DFT results

Within r2SCAN, an O atom (bonded to 2 In and 1 Ga; 2.60 Å from the defect) at an O vacancy (charge +2; the missing O was bonded to 1 In and 2 Ga; nearest metals Ga at 2.2 Å, In at 2.5 Å, Ga at 2.7 Å, Ga at 3.2 Å and In at 3.7 Å) in amorphous InGaZnO4 (cooled at 3 K/ps) (remark: such values missed their lab check; a learned potential made the glass; includes a lasting rearrangement of the glass) is found to have a ¹⁷O quadrupolar coupling constant C_Q of 4.38 MHz and a η (EFG) of 0.75.